Computed values

P21/c-phase Hf$_{0.5}$Zr$_{0.5}$O$_{2}$ with 3.12% of cation sites Al, 3.12% of cation sites Y and 1.56% of O sites vacant to compensate charge, zero external stress, random alloy modelled by one Hf$_{15}$Zr$_{15}$AlYO$_{63}$ SQS | HSE (remark: not checked against measurements) | ε$_{∞}$ (mean): 4.32
4H-SiC, point defect Au$_\text{Si}$, 4H structure, defects on Si(h) at 1 × 10²⁰ cm⁻³, charge -1, 2 unpaired spins, phonon scattering by carriers excluded, 300 K, BTE-RTA | r2SCAN + T-matrix and Boltzmann transport (remark: this method missed its lab check on dopants that give free carriers; the defect's scattering is probably a little low; leaves out scattering by the defect's spin or reorientation; the force constants are rough; sensitive to a small gap between the defect's levels) | cut-off frequency below which phonon modes account for 50% of the lattice heat conduction: 7.1 THz | phonon mean free path at 50% cumulative thermal conductivity: 54 nm
gaseous BiF3, name: bismuth trifluoride | PBE0-D3(BJ)//ωB97X-D3(BJ) (remark: not checked against measurements) | vertical ionization potential: 12.47 eV | adiabatic ionisation potential (AIP): 12.31 eV | electron affinity at the fixed neutral geometry: 0.78 eV | adiabatic electron affinity: 1.58 eV | vertical detachment energy of the anion: 3.35 eV
acetic acid adsorbed on bare amorphous InGaZnO4, not dissociated, surface concentration 0.86E14 cm-2 | ωB97M-V//r2SCAN+rVV10 (remark: not checked against measurements; one small patch, and a learned potential made the glass; at best metastable, as a reacted form is lower in r2SCAN+rVV10) | E$_{slab}$+ads − E$_{slab}$ − E$_{ads}$,free: -1.70 eV
gaseous Mg(NMe2), name: (dimethylamido)magnesium | CCSD(T)//ωB97X-D3(BJ) (remark: not checked against measurements; a ground state's spin is unsure) | adiabatic ionisation potential (AIP): 6.99 eV
lone Ru adatom at a B step of Ru(0001) whose edge carries Mg in every third site, the step having a triangular microfacet | transition-state theory on r2SCAN+rVV10 with PBEsol's prefactor (remark: this method missed its lab check on barriers; the adatom is metastable, as it's lower once it enters or rearranges the surface; the program warned about an electronic state; functionals disagree on its spin; the slab's magnetism may be an artefact; the added element's arrangement is assumed) | single-path rate of adatom descent at the step via the hopping mechanism at 25 °C: 0.0051 s⁻¹ | single-path rate of adatom descent at the step via the hopping mechanism at 100 °C: 4.7 s⁻¹ | single-path rate of adatom descent at the step via the hopping mechanism at 250 °C: 11000 s⁻¹ | single-path rate of adatom descent at the step via the hopping mechanism at 400 °C: 860000 s⁻¹
polar orthorhombic (Pca21) HfO2 with Lu on 12.5% of the cation sites and Nb on 12.5% of the cation sites, stress-free, one quasi-random Hf24Lu4Nb4O64 cell | DFT-LDA (remark: not checked against measurements) | ε$_{∞}$ (mean): 5.37
GaAl7N8 (Cm), Cl on N's site, an ordered alloy, on the 4b site with 3 Al + 1 Ga neighbours at a mean 1.90 Å | HSE | emission linewidth at room temperature for hole capture by the +1 charge state: 0.74 eV
(111) surface of copper carrying 1.1 I per nm² on the terrace, etch step *Cu + *I → CuI(g) (the Cu is an adatom, and takes I from the terrace), 0.88 nm² slab cell | RPBE//r2SCAN+rVV10 (remark: not checked against measurements; a higher saddle may lie on the way) | barrier height: 0.03 eV | barrier for the reverse step, starting from the adsorbed products: 0.14 eV | highest overall barrier between any state and a later state, with the desorption step counted: 1.66 eV
NO adsorbed on α-quartz SiO2(0001) with 9.7 geminal silanols per nm², coverage 0.70 per nm², intact | ωB97M-V//r2SCAN+rVV10 (remark: the same calculation in r2SCAN+rVV10 missed its lab check) | E$_{slab}$+ads − E$_{slab}$ − E$_{ads}$,free: -0.16 eV
SiHF$_{2}$* → SiHF* + F* on Rh(211) | RPBE//rev-vdW-DF2 (remark: only an estimate, as no saddle converged; further bonds break past the saddle) | activation energy from the adsorbed reactant: 0.85 eV
amorphous In-Ga-Zn oxide (In:Ga:Zn = 1:1:4), O atom (bonded to 1 Ga and 3 Zn; 3.86 Å from the defect) at interstitial H (charge -1; as H on metal; nearest metals Ga at 1.6 Å, Zn at 2.6 Å, Zn at 2.9 Å, Zn at 3.0 Å and Zn at 3.0 Å) | LAK on r2SCAN geometries (remark: such values missed their lab check; a learned potential made the glass; usually not the lowest form at this charge; the sign means little, as η is near 1) | C_Q(¹⁷O): -2.46 MHz
unimolecular decomposition of TaOI(g) to TaI(g) and O(g) | r2SCAN-D4//ωB97X-D3(BJ) (remark: not checked against measurements; a ground state's spin is unsure) | BDE at 0 K: 8.42 eV
bare (110)-oriented molybdenum surface, surface Mo atom (bonded to 10 Mo, and to F and B of the adsorbate; 0.1 Å above the adsorbate-free surface's top heavy atom; one of 3 alike) beside intact adsorbed BF3, coverage = 0.89/nm2 | PBEsol ΔSCF on r2SCAN+rVV10 geometries (remark: its lab check passed, but had no case like this) | molybdenum 3d5/2 electron binding energy below the Fermi level after calibration against a single experimental peak: 227.86 eV | XPS chemical shift of Mo 3d5/2 from the substrate component: -0.04 eV
porous organosilicate glass (SiCOH) with a CH3:Si ratio of 2:3 (Si$_{27}$C$_{18}$O$_{45}$H$_{54}$ model), one Xe atom, at the migration bottleneck of one glass model, centred 2.39 Å from the nearest atom before gas insertion, tightest contact 3.01 Å from guest Xe to host H | PBE0-D3(BJ) on r2SCAN+rVV10 geometries (remark: not checked against measurements; the glass is a bond-switching model; the gas only turns or shifts at the saddle; one of the path's saddles is unconfirmed, so the barrier may be too low; the top is approximate, as no saddle converged) | gas permeation barrier, taken as the maximum insertion energy along the easiest path through the glass with respect to the free gas: -0.08 eV | migration barrier from the lowest-energy site to the highest saddle point on the most favorable path through the glass: 0.22 eV
gaseous SiH(NiPr2), name: (diisopropylamido)hydridosilicon | r2SCAN-D4//ωB97X-D3(BJ) (remark: not checked against measurements) | vertical ionization potential: 7.90 eV | adiabatic ionisation potential (AIP): 7.42 eV
monoclinic HfO2 (P21/c), Ru on Hf's site, net spin 0 μB at charge -2 and 1 μB at charge -3 | r²SCAN (remark: a lower electronic state was found; one charge is never the lowest (negative U); one vibration describes it poorly; such values missed their lab check) | Huang–Rhys factor S for relaxation in charge state -2 from the geometry of charge state -3: 91 | accepting-mode phonon energy ħΩ for charge state -2, along the -2/-3 configuration coordinate: 27 meV | accepting-mode phonon energy ħΩ for charge state -3, along the -2/-3 configuration coordinate: 21 meV
gas-phase dissociation ScMe2 → ScMe + CH3 | ωB97M-V//ωB97X-D3(BJ) (remark: not checked against measurements; spin-contaminated) | BDE at 0 K: 2.53 eV
zinc- and zirconium-codoped wurtzite AlN, with 8.33% and 8.33% of cation sites occupied, respectively, zero external stress, random alloy modelled by one Al$_{40}$Zn$_{4}$Zr$_{4}$N$_{48}$ SQS | r²SCAN | stiffened longitudinal acoustic velocity along c: 9.63 km s⁻¹
isolated neutral Ni–Pt atom pair, ΔE = E$_{pair}$ − ΣE_atom, lowest electronic state identified | scalar-relativistic MP2 (remark: not checked against measurements) | pair interaction energy at an interatomic distance of 0.9 Å: 254.5 eV
hydroxylated monoclinic ZrO2(-111), with 4.5 bridging OH per nm², reaction [C4H8O]H* + HfCl4 → [C4H8O]HfCl3* + HCl at a full inhibitor layer of butanal (bound by butanal + H* → C4H9O*; 3.0 per nm²), 1.33 nm² cell | HSE06-D3(BJ)//r2SCAN+rVV10 (remark: not checked against measurements; the separated products may be too high) | net reaction energy with reactants and products at infinite separation: -1.63 eV
indium gallium oxide (amorphous, 3 In per 1 Ga), O atom (bonded to 4 In; 2.86 Å from the defect) at an O vacancy holding two H (charge +2; as one H on metal and a hydroxyl; the missing O was bonded to 2 In and 2 Ga; nearest metals Ga at 2.0 Å, In at 2.2 Å, Ga at 2.2 Å, In at 2.7 Å and Ga at 3.4 Å) | r²SCAN (remark: not checked against measurements; a learned potential made the glass; without the cell's charged background, about 0.2 eV higher per unit of positive charge; with the core hole its sign may differ) | ΔE$_{B}$(O 1s, initial state) with respect to the pristine-film O average: -0.14 eV | initial-state oxygen 1s core-electron binding energy minus that of the same atom without the defect: 0.09 eV
one silver atom incorporated on the tantalum sublattice of TaSi$_{2}$ at 4.2 Å below the silicon-terminated (10-12) face | rev-vdW-DF2 | height h of Ag above the top atoms of the bare surface: -4.14 Å | Ag displacement from the ideal lattice site: 0.05 Å | distance from the silver atom to its nearest silicon neighbor: 2.67 Å | distance from the silver atom to its nearest tantalum neighbor: 3.20 Å | net Bader charge of Ag: -0.24 e | maximum host-atom displacement: 0.22 Å
rutile polymorph of TiO$_{2}$, (110) film strained 25% of the way to the lattice of WO2, space group Imma, the ideal rutile cell's axes a ≤ b, single domain at 0 K and fixed strain | GGA-PBEsol (remark: the same calculation in r2SCAN+rVV10 missed its lab check; undoped rutile TiO2 comes out much too soft) | effective out-of-plane k value over ±1 MV/cm: 146 | change in out-of-plane polarization from 0 to 1 MV/cm: 12.88 μC/cm² | energy stored per unit volume at a through-thickness field of 1 MV/cm: 5.94 J/cm³
β-Si3N4(0001) with 6.0 NH2 and 6.0 NH per nm², band of the antisymmetric C-H stretch of CH3 bonded to N (the 2nd highest in wavenumber of 3 such; one mode per cell) at the reacting site after the step N-H* + HfCp(NMe2)3 → N-Hf(C5H5)(NMe2)2* + HNMe2, 1.5 nm² cell | r2SCAN+rVV10 (remark: the product may have lower forms) | average bond length for the stretching mode: 1.095 Å | longitudinal Cartesian force constant between the bonded atoms: 29.0 eV/Å²
galena (PbS) (Fm-3m), point defect Sn$_\text{Pb}$, using elemental reference phases for the atomic chemical potentials | HSE (remark: not checked against measurements) | midgap formation energy: 0.44 eV | equilibrium charge state for a mid-gap Fermi level: 0.00 e | defect formation energy ΔH$_{D}$,q (q = +2, E$_{F}$ = E$_{V}$): 0.26 eV | defect formation energy ΔH$_{D}$,q (q = 0, E$_{F}$ = E$_{V}$): 0.44 eV
HfF$_{4}$(100), reaction Hf* + pyridine(g) → Hf(py)* (py = pyridine) at a top Hf atom (originally bonded to 6 F), 1.52 nm² slab cell | ωB97M-V//r2SCAN+rVV10 (remark: not checked against measurements) | ΔE$_{rxn}$ for the ligand-uptake step: -1.93 eV
gas-phase reaction AlH2(NEtMe) → AlH3 + MeN=CHMe | ωB97M(2)//PBE0-D3(BJ) (remark: not checked against measurements; the saddle lies below the separated products) | enthalpy of activation at 298 K (one step): 145.7 kJ/mol
isolated neutral Li–As atom pair, best candidate found for the electronic ground state | scalar-relativistic r2SCAN | HOMO level at 0.35 Å separation: -8.32 eV | HOMO level at 0.4 Å separation: -8.13 eV | HOMO level at 0.45 Å separation: -7.86 eV | HOMO level at 0.5 Å separation: -7.57 eV | HOMO level at 0.6 Å separation: -7.14 eV | HOMO level at 0.7 Å separation: -6.86 eV
WF$_{3}$⁻ formation by electron attachment to gas-phase WHF$_{3}$ with loss of a neutral hydrogen atom | PBE0-D3(BJ)//ωB97X-D3(BJ) (remark: not checked against measurements) | minimum energy thermochemically required for the reaction at 0 K: 1.66 eV
gaseous NiCl2(OH2), name: aquadichloronickel | binary-encounter-Bethe (BEB) theory on Hartree-Fock orbitals with an ωB97M-V threshold (remark: not checked against measurements; Hartree-Fock's electronic state may differ from DFT's) | peak electron-impact total ionization cross section (TICS): 11.2 Å² | electron energy E$_{max}$ at peak ionization cross section: 78 eV
aqueous conversion of [NiCl3(H2O)3]⁻ (octahedral, triplet) to [NiCl3(H2O)2]⁻ (square pyramidal, triplet), water in the balanced reaction taken as liquid | r2SCAN-D4/SMD//B3LYP-D4 with no outer waters (remark: not checked against measurements) | standard Gibbs energy difference (products − reactants) at 25 °C: 8.0 kJ/mol